Simulation summary

We ran DFT-r2SCAN on TaNbCN [P3m1] (-1.2% uniaxial strain along [0001]) and found that its electronic DOS in a window of about ±0.2 eV centered on the Fermi energy is 0.483 states/eV per atom, its average vF is 3.940 10⁵ m/s, its strain energy is 4.091 meV/atom and its σ (uniaxial, tension positive) is -9.779 GPa.